orthorhombic MgTiAg4 (Cmmm, orthorhombic), +1.5% [100] uniaxial strain; EAM (force field); V/N 18 Å³ per atom
monoclinic MnCd2Bi3S6 (C2/m, monoclinic); r2SCAN meta-GGA (remark: not the ground state; doubtful: it includes the strain energy of another functional's geometry); heat of formation -0.4 eV atom⁻¹
Mo2NbW8 (C2/m), at 6 GPa; r2SCAN meta-GGA; V/N 16 Å³ per atom
tetragonal Ba5P2OSe (P4/mmm, tetragonal); RS-DDH; theoretical bandgap 1.3 eV
cubic Sn3NbN (Pm-3m, cubic); MS0; V/N 19 Å³ per atom
CoNi7B4 (Cmm2); PET-OMat-S (machine-learned potential); incompressibility 255 GPa
Cu9In4 (P-43m), at 5 GPa; r2SCAN meta-GGA; DOS within ~0.4 eV of EF 0.176 states/eV per atom
tetragonal AlV4Mo5 (P4/mmm, tetragonal); DFT (PBEsol); DOS within ~0.2 eV of EF 1.004 states/eV per atom
monoclinic FePt2Co6 (C2/m, monoclinic); DFT (PBEsol); total magnetic moment per atom 1.5 μB/atom
Ti3C2Si MAX phase, +1% (10-10) biaxial strain; HSE06 hybrid DFT; DOS within ~0.4 eV of EF 0.254 states/eV per atom; E_strain 3.298 meV per atom; mean in-plane stress (negative in compression) 4.421 GPa
hexagonal CaAgBi (P6_3mc, hexagonal), at a pressure of 4 GPa; r2SCANh (remark: doubtful); theoretical minimum direct energy gap 0.527 eV
orthorhombic Nb2O5 (Pnma, orthorhombic); optB86b-vdW (remark: doubtful); reciprocal of the direction-averaged inverse hole effective mass 3.218 m_0
Hf2Ni4ZnGa (P-3m1); mBEEF (remark: doubtful: it includes the strain energy of another functional's geometry); heat of formation -0.6 eV atom⁻¹
monoclinic ordered Cd0.6Zn0.4S0.2Te0.8 (Cm, monoclinic); DFT (PBEsol); electron effective mass 0.07 m_0
tetragonal LiGa2PSe2 (I-4m2, tetragonal); r2SCAN meta-GGA; strong-absorption onset (α = 10 μm⁻¹) 3.052 eV; R at 589 nm 23.91 %; real refractive index (589 nm) 2.911; extinction coefficient k at 589 nm 0.082; real refractive index (193 nm) 2.085; extinction coefficient k at 193 nm 2.208
hexagonal W2AlC (P6_3/mmc, hexagonal), strained +2.25% in shear between [11-20] and [0001]; DFT (PBEsol); DOS within ~0.2 eV of EF 0.627 states/eV per atom; E_strain 2.942 meV per atom; shear stress 3.127 GPa
monoclinic Sn3STe2 (Cm, monoclinic); HISS (remark: doubtful); reciprocal of the direction-averaged inverse hole effective mass 0.112 m_0
cubic SrB6 (Pm-3m, cubic); r2SCAN meta-GGA; softest optical mode frequency at q = 0 (negative if unstable) 171.3 cm⁻¹
tetragonal La5SbBi4 (I4/m, tetragonal); DFT (PBEsol); theoretical bandgap 0.0 eV
hexagonal Sc3Cu2Ag3 (P-62m, hexagonal); r2SCAN meta-GGA; single-crystal elastic constant C44 36.70 GPa; Poisson's ratio (Voigt–Reuss–Hill average) 0.321; polycrystalline longitudinal sound velocity 4.571 km/s; isotropic aggregate VS 2.347 km/s; elastic-constant Debye temperature TD 298.8 K
IrO2 (Pa-3), at 20 GPa; r2SCAN meta-GGA; unit-cell parameter a 4.814 Å; volumetric mass density 13.35 g/cm3; average nearest-neighbor distance ⟨dNN⟩ 1.971 Å; shortest bond length from Ir to its first coordination sphere 1.971 Å; first-shell Ir bond distance (max.) 1.971 Å; relative volume variation -5.302 %; vs experiment: IrO2 (P42/mnm) at ambient pressure: density 11.7 g/cm³
tetragonal Ti2Nb3Ru5 (P4/mmm, tetragonal), at a pressure of 10 GPa; HSE06 hybrid DFT; DOS within ~0.2 eV of EF 0.647 states/eV per atom
rhombohedral TeO3 (R-3c, rhombohedral), strained +6.75% in shear between [1-100] and [11-20]; DFT-LDA; theoretical minimum direct energy gap 1.413 eV
triclinic C14H4S12 (P-1, triclinic), -3% biaxial strain parallel to (001), zero out-of-plane strain; DD-r2SCANH; theoretical minimum direct energy gap 2.483 eV
monoclinic C6H10S2 (P2_1/c, monoclinic), -0.75% (001) biaxial strain; PET-OMAD-S+D3(BJ) (machine-learned potential); E_strain 0.066 meV per atom; mean in-plane stress (negative in compression) -0.156 GPa
orthorhombic ZrNbZn6 (Amm2, orthorhombic); MACE-MPA-0 (machine-learned potential); heat of formation -0.2 eV atom⁻¹
trigonal RbCrVCl6 (P-31c, trigonal), +0.5% (0001) biaxial strain; WC; total magnetic moment per atom 0.7 μB/atom
Rh3Au (Cmmm); PET-OMAD-S (machine-learned potential); incompressibility 241 GPa
rhombohedral NaN3 (R-3m, rhombohedral); GW (G0W0@HSE06); theoretical minimum direct energy gap 8.088 eV
trigonal Al6N2P3As (P3m1, trigonal); MACE-MPA-0 (machine-learned potential); single-crystal elastic constant C44 36.93 GPa; Poisson's ratio (Voigt–Reuss–Hill average) 0.330; Vickers hardness (empirical model) 5.838 GPa; polycrystalline longitudinal sound velocity 7.337 km/s; isotropic aggregate VS 3.698 km/s; elastic-constant Debye temperature TD 475.4 K
monoclinic CoIrPt2Cu2 (C2/m, monoclinic); PBEsol+SOC; total magnetic moment per atom 0.4 μB/atom
orthorhombic WTi2Al3 (Amm2, orthorhombic), +2.4% [001] uniaxial strain; HSE12s; theoretical bandgap 0.0 eV